With r2SCAN+rVV10, we obtain for Rb2ZrSb2Te6 (space group C2/m) an E_form of -0.74 eV atom⁻¹.

With DFT (r2SCAN), we obtain for Ir23Nd4La6 (space group C2/m) an E_form of -0.67 eV atom⁻¹.